{"formula": "clean Ru(0001)", "case": "reaction Ru(dmpd)2 → C14H21Ru* + H* (by C-H scission; Ru(dmpd)2 = bis(2,4-dimethylpentadienyl)ruthenium), 1.01 nm² supercell, gas pressure 10 Pa", "xc": "transition-state theory on rev-vdW-DF2//r²SCAN+rVV10", "remark": "this method missed its lab check on sticking probabilities; crowded by its periodic images; the adsorbed molecule has a nearly broken bond", "log10 of the site-normalized net reaction rate in s⁻¹ at 150 °C, with competing channels neglected": 4.2, "log10 of the site-normalized net reaction rate in s⁻¹ at 250 °C, with competing channels neglected": 4.1, "log10 of the site-normalized net reaction rate in s⁻¹ at 350 °C, with competing channels neglected": 4.1, "log10 of the site-normalized net reaction rate in s⁻¹ at 450 °C, with competing channels neglected": 4.1}